CsCl-type InY, neutral Y-on-In antisite, 32-atom host supercell by r2SCAN+SOC -> mean density of states in a window of roughly ±0.4 eV centred on E$_{F}$ 0.706 states/eV per atom
PbSi$_{5}$Ge$_{6}$ [P3m1], As incorporated on the Ge sublattice (site 2 of 6), 1/18 substitution by DFT (r2SCAN) -> mean density of states in a window of roughly ±0.4 eV centred on E$_{F}$ 0.189 states/eV per atom
Nb$_{2}$Ta$_{2}$HfC$_{5}$ [C2/m], neutral C self-interstitial, 30-atom host supercell by SG4 -> mean density of states in a window of roughly ±0.4 eV centred on E$_{F}$ 0.301 states/eV per atom
ordered Hf$_{0.25}$Ti$_{0.75}$Si [Pmc2$_{1}$] by r2SCAN+rVV10 -> mean density of states in a window of roughly ±0.4 eV centred on E$_{F}$ 0.346 states/eV per atom
Ni$_{6}$BSn$_{2}$ [Fm-3m], neutral B-on-Ni antisite, 36-atom host supercell by optB86b-vdW -> mean density of states in a window of roughly ±0.4 eV centred on E$_{F}$ 0.568 states/eV per atom
Pt4Al5In [Cm] by hybrid DFT (HSE06) -> mean density of states in a window of roughly ±0.4 eV centred on E$_{F}$ 0.161 states/eV per atom, enthalpy of mixing ΔH$_{mix}$ from the P-3m1 end members Pt$_{2}$In$_{3}$ and Pt$_{2}$Al$_{3}$ 25.48 meV atom⁻¹
Ca2YAu3 [Cmmm], neutral Ca vacancy, 24-atom cell by HSE12s -> mean density of states in a window of roughly ±0.4 eV centred on E$_{F}$ 0.583 states/eV per atom
Ba$_{2}$S [P4/nmm] by BEEF-vdW -> mean density of states in a window of roughly ±0.4 eV centred on E$_{F}$ 0.817 states/eV per atom
WIrRh2 [Amm2] by DFT (r2SCAN) -> mean density of states in a window of roughly ±0.4 eV centred on E$_{F}$ 0.648 states/eV per atom
BiSnCa$_{2}$O$_{6}$ [R3], neutral Sn-on-Ca antisite (site 1 of 2), 30-atom host supercell by hybrid DFT (HSE06) (remark: doubtful: the average over energy may be far from the value at the Fermi level itself, and can even change the other way) -> mean density of states in a window of roughly ±0.4 eV centred on E$_{F}$ 0.075 states/eV per atom
Sn$_{6}$Ru$_{17}$FeSc$_{12}$ [P-31m] by TM -> mean density of states in a window of roughly ±0.4 eV centred on E$_{F}$ 0.711 states/eV per atom, spin polarization near E$_{F}$ -4.66 %, maximum atom-resolved spin moment 2.357 Bohr magnetons
ordered Sn$_{0.5}$Ge$_{0.5}$ [Cm], As incorporated on the Ge sublattice (next to 2 Ge and 2 Sn), 1/18 substitution by hybrid DFT (HSE06) -> mean density of states in a window of roughly ±0.4 eV centred on E$_{F}$ 0.102 states/eV per atom